Calculated properties

r2SCAN meta-GGA gives MgTa2S4 [Imm2, No. 44] a formation energy of -1.33 eV per atom.
r2SCAN meta-GGA predicts that Cs2LiHg3F12 [R-3, No. 148] has a formation energy of -1.94 eV per atom.
r2SCAN meta-GGA predicts that Zr6RhTe2 [P-62m, No. 189] has a formation energy of -0.73 eV per atom.
r2SCAN meta-GGA gives Sc8PtAu2 [C2/m, No. 12] a formation energy of -0.65 eV per atom.